With HSE06, we obtain for the (10-10) face of Ti₂Rh₃Cu in P-3m1 (7.4 Å thick layer) a N(E) within ~0.2 eV of EF of 0.536 states/eV per atom.